DFT results

RPA, on RPBE's structures run on Mo3Si4 (I4/mmm), (001) surface, sites: 1 finished: ΔE_C* (RPA) = 1.42 eV, ΔE_O* (RPA) = -0.37 eV, adsorption energy difference (C minus O) in the random phase approximation = 1.79 eV